Simulation summary

* Nd3AsTe3 in R3c: the study of doping limits (r2SCAN+rVV10, against HSE06's band edges) p-type doping limit relative to the valence band maximum 0.72 eV, n-type doping limit below the conduction band minimum -0.12 eV
* Hf3Cd2N2 in R-3m, (0001) surface: DFT (r2SCAN) (remark: on (0001), nearest to Cd) ΔE‡_diss from H2(g) (r²SCAN) 0.78 eV
* Be2AlSbTe2 in Imm2, (100) surface: r2SCAN+rVV10 ionization potential 4.88 eV
* NbVO2F6 in Amm2: hybrid DFT (HSE06) computed E_g (direct) 3.88 eV, computed E_g (with SOC) 3.88 eV
* MnFe5Al2 in P-4m2, (1 1 2) surface: DFT (r2SCAN) E_vac − E_F 4.24 eV
* Mg2SnSiN4 in I-42m: DFT (r2SCAN) heat of formation -0.86 eV per atom
* Co2NiSi in I-4m2: DFT (r2SCAN) heat of formation -0.24 eV per atom
* RbKCaSnO4 in I-4: hybrid DFT (HSE06) heat of formation -1.91 eV per atom